Calculated properties

CdZnSi2As4 in I-4 by a fit to the RPA's screening (on r2SCAN's bands) -> screening wave vector 1.21 Å⁻¹
orthorhombic GaLi3Cs2O4 in Ibam by a fit to the RPA's screening (on r2SCAN's bands) -> screening wave vector 1.32 Å⁻¹
chalcopyrite cadmium silicon arsenide in I-42d by a fit to the RPA's screening (on r2SCAN's bands) -> screening wave vector 1.20 Å⁻¹
monoclinic Ga2Ag2Te3S in C2 by a fit to the RPA's screening (on r2SCAN's bands) -> screening wave vector 1.18 Å⁻¹
petedunnite (CaZnSi2O6) in C2/c by a fit to the RPA's screening (on r2SCAN's bands) -> screening wave vector 1.45 Å⁻¹
α-NaFeO2-type ErKSe2 by a fit to the RPA's screening (on r2SCAN's bands) -> screening wave vector 1.21 Å⁻¹
monoclinic Mg2TeO5 in C2/c by a fit to the RPA's screening (on r2SCAN's bands) -> screening wave vector 1.42 Å⁻¹
tetragonal CdBeGe2As4 in I-4 by a fit to the RPA's screening (on r2SCAN's bands) -> screening wave vector 1.21 Å⁻¹
tetragonal Sn2CdBeAs4 in I-4 by a fit to the RPA's screening (on r2SCAN's bands) -> screening wave vector 1.18 Å⁻¹
LaV3O9 in C2221 by a fit to the RPA's screening (on r2SCAN's bands) -> screening wave vector 1.27 Å⁻¹
spinel ZnIn2O4 in Fd-3m by a fit to the RPA's screening (on r2SCAN's bands) -> screening wave vector 1.39 Å⁻¹
Zn5TeSe4 in I-4 by a fit to the RPA's screening (on r2SCAN's bands) -> screening wave vector 1.21 Å⁻¹
tetragonal ZnLi6O4 in P4_2/nmc by a fit to the RPA's screening (on r2SCAN's bands) -> screening wave vector 1.35 Å⁻¹
tetragonal Al2MgGeN4 in I-42m by a fit to the RPA's screening (on r2SCAN's bands) -> screening wave vector 1.39 Å⁻¹
In2O(PO4) in P-1 by a fit to the RPA's screening (on r2SCAN's bands) -> screening wave vector 1.38 Å⁻¹
MgCd2Te3 in Cc by a fit to the RPA's screening (on r2SCAN's bands) -> screening wave vector 1.12 Å⁻¹